formula	space group	functional	plasma frequency [eV]	rms Fermi velocity [×10⁵ m/s]	resistivity times mean free path [×10⁻¹⁶ Ω m²]	lowest plasma frequency [eV]	highest plasma frequency [eV]	resistivity times mean free path along best axis [×10⁻¹⁶ Ω m²]
Ir3Zn2Ga2	R-3m	r²SCAN	5.01	5.79	13.2	4.32	5.32	12.0